Computed values

Within r²SCAN-D4/SMD//B3LYP-D4, the wet-etch step in which water, helped by NH3, breaks the Si-Si bond of SiHF-Si on an edge of a ten-atom silicon cluster terminated by H (cluster model of the (100) Si face) (associative pathway, 3 additional explicit waters, etchant concentration 1 mol/L) (remark: this method missed its lab check; the change with temperature is unreliable) is found to have a log10 of the Eyring rate per bond in s⁻¹ (80 °C, 1 mol/L of etchant) of 7.2. Cd on the Sc site (Cd_Sc) in monoclinic ordered Sc0.125Al0.875N (No. 8) (ordered alloy) was studied in r²SCAN with HSE06 band edges + a polaron self-interaction correction (remark: may be too deep; the host's gap may be too narrow; this method missed its lab check), where its transition level above valence band (0/-1) equals 1.46 eV and its transition level below conduction band (0/-1) equals 3.89 eV. Within r²SCAN on HSE06 geometries, Cr on La's site in hexagonal La2O3 (P-3m1) (charge 0, spin 3/2, about Cs symmetry, nucleus: O with 1 Cr at 1.94 Å and 3 La at 2.47 to 2.54 Å, 1.94 Å from the atom with the most spin) (remark: in a test radical the isotropic part was over 25% off the all-electron value) is found to have an isotropic ¹⁷O hyperfine coupling a of -7.88 MHz and an axial ¹⁷O hyperfine coupling b (A∥ = a + 2b) of 2.40 MHz. Within HSE06-D3(BJ)//r²SCAN+rVV10, the etch step CCl4(g) → CCl3 (near the surface, with no covalent bond to it) + Cl (on 1 Sn), where the CCl3 is held as a cation (CCl4 breaking its C-Cl bond) on adsorbate-free rutile SnO2(110) (simulation cell of 1.29 nm²) (remark: not checked against measurements; sensitive to the slab's thickness; the product is barely a minimum) is found to have a reverse barrier of 0.00 eV. a Si dangling bond (backed by three N) with the Si replaced by Sb, near the interface of Si3N4 on the polar faces of Al0.25Ga0.75N (5.1 Å inside the a-Si3N4 layer, measured from interface 2 with the N-face (000-1) of Al0.25Ga0.75N) was studied in HSE06 (remark: one site in one model; a metastable level; its depth differs with its charge; this method missed its lab check), where its transition level above valence band of Al0.25Ga0.75N (+1/0) equals 1.10 eV. Ir on In's site in ZnInGaO4 (R3m) (ordered model, neutral) was studied in PBEsol, where its distance from Ir to O (the 6 nearest O) equals 2.07 Å and its stretching force constant between Ir and O (the 6 nearest O) equals 8.0 eV/Å². polar orthorhombic (Pca21) HfO2 with N on 3.12% of the anion sites and compensating vacancies on 1.56% of the O sites ((111) film at +2% biaxial strain, Hf32O61N2 cell, uniform polarization reversal with the polar and spacer layers swapping roles) was studied in r²SCAN+rVV10 (remark: this method missed its lab check; another path to the same state is lower; real films switch at far lower fields), where its intrinsic coercive field from the path's steepest slope (forward) equals 15.3 MV/cm and its intrinsic coercive field from the path's steepest slope (backward) equals 14.0 MV/cm. the first intermediate in the aqueous cleavage of the Si-Ge bond of Si(OH)2-Ge on an edge of a ten-atom cage cut from silicon and capped with H, as on a (100) face, with Si elsewhere (a cluster model of SiGe) by HF2⁻ (3 further explicit waters, etchant at 1 mol/L, associative path; at this point: adduct) was studied in B3LYP-D4/C-PCM, where its Si-Ge distance (bond to the leaving group) equals 2.611 Å, its Si-F distance (new bond) equals 1.735 Å and its angle between the new bond and the bond to the leaving group equals 173 degrees. the Cl-transfer step from adsorbed Zn(C2H5)Cl to the Ni(111) surface, Zn(C2H5)Cl* → Zn(C2H5)* + Cl* was studied in harmonic transition-state theory on rev-vdW-DF2 (remark: this method missed its lab check on barriers; no saddle, as the path falls straight to the products; a reactant or product has no intact minimum), where its log10 of the backward rate constant in s⁻¹ (300 °C, per site at unit coverages) equals 8.4. Within r2SCAN, a complex of a substitutional C atom and a substitutional Te atom (C_Si–Te_Si) in c-Si (lowest-energy configuration for each charge state) is found to have a transition level above valence band (+1/0) of 0.27 eV, a pressure coefficient of the transition level's height above the valence band (+1/0) of -11 meV/GPa and a pressure coefficient of the transition level's depth below the conduction band (+1/0) of -7 meV/GPa. Within r2SCAN, P on Al's site in wurtzite AlN (P63mc) (charge +2, C3v symmetry) is found to have a mean distance from P to 4 N neighbours (for the defect's P) of 1.693 Å and a net spin moment of 0 μB. Within r²SCAN on HSE06 geometries, a complex of As on the Si site and Hf on the Si site (As_Si–Hf_Si) in α-quartz O2Si (No. 154) (charge 0, spin 1/2, about C1 symmetry, nucleus: O with 2 Si at 1.62 to 1.63 Å, 4.23 Å from the atom with the most spin) (remark: this charge is never the stable one) is found to have a quadrupole coupling eQVzz/h of ¹⁷O of -4.90 MHz and a net spin on the atom (in its Voronoi cell) of 0.016 electrons. Within harmonic transition-state theory on rev-vdW-DF2, the bond-breaking step CH3OH* → CH2OH* + H* on oxygen-precovered molybdenum (110), 8.0 O nm⁻² (in-plane cell area 1.12 nm²) (remark: this method missed its lab check on clean surfaces' barriers; any barrier to entering the layer is left out) is found to have a log10 of the reaction probability per collision from the gas (300 °C, if the layer doesn't block it) of -5.6. Within r²SCAN+rVV10, an In atom (in C2H6In; bonded to 2 C, and to 2 O of the surface) of the adsorbed product of the step O-H* + InMe3 → O-InMe2* + CH4 on hydroxylated (111)-oriented slab of bixbyite In2O3 with 3.4 bridged OH groups per nm² (0.56 nm⁻² coverage) (remark: the product may have lower forms) is found to have a shortest bond length In-C of 2.14 Å, a longest bond length In-C of 2.17 Å, a shortest bond length In-O (to the surface) of 2.15 Å, a longest bond length In-O (to the surface) of 2.20 Å and a height above the adsorbate-free surface's top heavy atom of 1.6 Å. An ordered monolayer of the silanetriol C6H8O3Si (O-H* + R-Si(OH)3 → O-Si(OH)2R* + H2O, R = phenyl) on hydroxylated wurtzite ZnO(0001), with 5.6 bridging OH per nm² (3.7 × 10¹⁴ molecules/cm², 2 per cell) was studied in rev-vdW-DF2 (remark: this kind of calculation missed its lab check; the polar slab has an unscreened field; such tilts were far too large; the silanes aren't cross-linked; protons moved, so the layer isn't quite the equation's product; includes a rearrangement of the surface), where its mean tilt of the tails from the surface normal equals 17 degrees. Sr on Hf's site next to Ta on Hf's site in monoclinic HfO2 (P21/c) (charge -2, spin 1/2, about C1 symmetry, nucleus: O with 1 Ta at 2.04 Å and 2 Hf at 2.06 to 2.12 Å, 2.04 Å from the atom with the most spin) was studied in HSE06, where its principal ¹⁷O hyperfine value (smallest in size) equals -3.22 MHz, its principal ¹⁷O hyperfine value (middle in size) equals 6.30 MHz, its principal ¹⁷O hyperfine value (largest in size) equals 8.08 MHz and its core-polarization part of the isotropic ¹⁷O hyperfine coupling equals 0.99 MHz. Within r²SCAN-D4/SMD//B3LYP-D4 with no outer waters and a literature proton hydration energy, [WO2Cl(OH)(H2O)2](aq) + e⁻ ⇌ [WOCl(OH)3(H2O)]⁻(aq) (remark: the same calculation in ωB97M-V/SMD missed its lab check; the method's mean absolute error on like measurements is 0.26 V) is found to have a standard reduction potential vs SHE of -0.71 V. S on C's site next to interstitial N in 4H-SiC (P63mc) (4H polytype, charge 0, spin 1/2, on the hexagonal site of C, about C1 symmetry, nucleus: S with 1 N at 1.59 Å and 3 Si at 2.07 to 2.37 Å, part of the defect, 2.14 Å from the atom with the most spin) was studied in DD-PBE0 on HSE06 geometries (remark: this charge is never the stable one), where its quadrupole coupling eQVzz/h of ³³S equals -32.3 MHz and its net spin on the atom (in its Voronoi cell) equals 0.022 electrons. Within DD-r²SCAN, a complex of F on the O site and Nb on the Zr site (F_O–Nb_Zr) in monoclinic O2Zr (lowest-energy configuration for each charge state) (remark: not checked against measurements) is found to have a relaxation volume (charge 0) of 2.4 Å³. Within LAK on r²SCAN geometries, an O atom (bonded to 4 Ga at 1.87 to 2.20 Å) in a-Ga-Zn-O (cation ratio Ga:Zn = 5:1) (defect-free quenched configuration #4) (remark: such values missed their lab check; a learned potential made the glass; the sign means little, as η is near 1) is found to have a quadrupole coupling C_Q of ¹⁷O of 2.90 MHz. Within r²SCAN+rVV10, one Re atom on a free-standing octahedral (1T) SnS2 monolayer missing one S atom from its upper face (at the top of the penetration barrier) is found to have a height above the sheet's mid-plane of 1.14 Å, a Bader charge of Re of 0.40 e, a Hirshfeld moment of Re of 2.62 μB, a net spin moment of 3 μB, a shortest Re-S distance of 2.54 Å and a shortest Re-Sn distance of 2.60 Å. H transfer to the surface (SiHCl3* → SiCl3* + H*) on the Si-terminated (112) slab of tetragonal WSi2 with a preadsorbed O layer of 12.9 atoms nm⁻² (in-plane cell area 1.24 nm²) was studied in harmonic transition-state theory on RPBE//rev-vdW-DF2 (remark: the surface itself rearranges; may include a further rebuilding of the surface), where its log10 of the backward rate constant in s⁻¹ (300 °C, per site at unit coverages) equals -0.1 and its log10 of the reaction probability per collision from the gas (300 °C, if the layer doesn't block it) equals -19.3. Within HSE06-D3(BJ)//r²SCAN+rVV10, the etch step (*Ge)2GeBr2 + Br(g) → (*Ge)GeBr3 + *Ge• (Br• breaking the Ge-Ge back bond; once the site has reacted with 1 Br2) on germanium (100)-(2×1) with a single bromine on each dimer atom (surface area of 1.28 nm² per cell) (remark: not checked against measurements; includes the strain of a crowded layer; one ligand starts as a bridge to another atom; without the halogen atom's spin-orbit coupling) is found to have an adsorption energy before reaction (negative if bound) of -0.45 eV. the gas-phase dissociative ionization of the Pt(CO)3–pyridine complex to the pyridine radical cation, neutral Pt(CO)3 and 2 electrons (py: pyridine) was studied in B2GP-PLYP-D3(BJ)//ωB97X-D3(BJ) (remark: not checked against measurements), where its thermochemical threshold energy at 0 K equals 9.58 eV.